First-principles data

cubic antiperovskite Ca3SbN; r2SCAN+rVV10; calculated band gap 0.70 eV